- orthorhombic MoV<sub>3</sub>Ti<sub>4</sub>N<sub>4</sub> [Pmm2, #25]: DFT (PBEsol) D(E) averaged from about 0.4 eV below to about 0.4 eV above E<sub>F</sub> 0.679 states/eV per atom